Simulation summary

InGaO3 II, (0001) plane strained biaxially by +1% / GGA-PBEsol / electron band mass: 0.18 m₀
trigonal FeMo2 [P-3m1], P-3m1 ordered phase, 42% dissimilar pairs / GGA-PBEsol / V/N: 14.0 Å^3/atom
monoclinic ordered Sn0.5Si0.5O2 [C2], external pressure of 4 GPa / GGA-PBEsol / electron band mass: 0.53 m₀
orthorhombic PtAl7 [Pmmm] / EAM (force field) (remark: without LO-TO splitting) / top zone-centre optical mode: 299 cm^-1
rhombohedral MgCdGeSiO6 [R3], (0001) plane strained biaxially by -1.5% / mBJ / electron band mass: 0.40 m₀
orthorhombic HgTiO2Cl2 [Pmm2] / PBE+D3(BJ) / hole eff. mass (directional harmonic avg.): 0.794 m₀
orthorhombic Ba2ZrTiO6 [Pmm2], (001) plane strained biaxially by +3% / GGA-PBE / cell parameter a: 4.263 Å / lattice parameter b: 8.432 Å / lattice constant c: 4.126 Å / ρ_calc: 5.707 g/cc / ⟨dNN⟩: 2.176 Å / shortest Ti–neighbor distance in the first coordination shell: 1.818 Å
trigonal ordered SnS1.6Se0.4 [P-3m1], P-3m1 ordered phase, 10% dissimilar pairs / MACE-MPA-0+D3(BJ) (machine-learned potential) / formation energy from the elements: -0.52 eV per atom